[rev-vdW-DF2] BiPaCl8 (space group Pnma): magnetic moment = 0.00 μ_B/atom
[r2SCAN+U] AlInNi2O5 (space group C2/m, #12): atomic volume = 10.4 Å^3/atom